First-principles data

Calculations on C26H30N8NiS4 (No. 2) with r2SCAN+rVV10 yield a H 1s orbital occupancy per atom of 0.6, a normalized first moment of the occupied H 1s projected density of states about the VBM of -6.57 eV, a S 3p orbital occupancy per atom of 4.3 and a normalized first moment of the occupied S 3p projected density of states about the VBM of -3.50 eV. With r2SCAN, we obtain for CuMnScSe3 (No. 11) (remark: elastically unstable) a volumetric mass density of 5.50 g cm⁻³. Calculations on Sc2ZrN (No. 71) with r2SCAN yield a R at λ = 450 nm of 45 %, a R at λ = 550 nm of 50 %, a R at λ = 633 nm of 50 % and a R at λ = 650 nm of 50 %. Calculations on Ca2PdPt3As4 (P-4m2) with r2SCAN yield a density of electronic states at εF of 0.50 per eV per atom. Calculations on Ta4CoSi (No. 124) with r2SCAN yield an avg. Bader vol. (Ta) of 16.0 Å³, an avg. Bader vol. (Co) of 14.1 Å³ and an avg. Bader vol. (Si) of 16.8 Å³. Calculations on MgPd2In4 (No. 166) with r2SCAN yield a shear modulus μ of 19.3 GPa, a modulus of elasticity in tension of 52.7 GPa, a Poisson's ratio (μ) of 0.36, a volumetric mass density of 7.26 g cm⁻³, a bulk modulus of 64.1 GPa and a universal anisotropy index (5G_V/GR + KV/KR − 6) of 0.60. Calculations on Mo4Cr (No. 87) with r2SCAN yield a maximum spin moment within an atomic sphere of 1.53 μ_B. Calculations on BiTeSe (C2/m) with r2SCAN+rVV10 yield an electron DOS mass mde of 1.2 m_0, a NC (300 K) of 3.4e+19 cm^-3, an energy separation to the next conduction band of 0.45 eV, a mh* of 0.18 m_0, a density of states effective mass of holes of 0.47 m_0 and an effective density of states in the valence band at room temperature of 8e+18 cm^-3.